First-principles data

Pm-3m NbIr3(110) on Pnma Sb2S3(100) / r2SCAN+rVV10 (remark: this method failed a lab check: work of separation) / interface separation energy: 2.45 J m⁻²
AlN (11-20) on CsAuCl3 (001) / r2SCAN+rVV10 with HSE06 band edges / valence band discontinuity ΔEv (positive if higher in AlN): -0.354 eV / conduction band discontinuity ΔEc (positive if higher in AlN): 4.45 eV
Ta3AlC2 (0001)/Ta2AlC (0001) / r2SCAN+rVV10 / interface separation energy: 6.99 J m⁻² / shortest nearest-neighbor distance across the interface: 2.99 Å / contact potential difference: -0.0652 eV
TiS3 (001)/InI (010) / r2SCAN+rVV10 / interface separation energy: 0.341 J m⁻² / shortest nearest-neighbor distance across the interface: 3.44 Å / interface dipole potential: 0.262 eV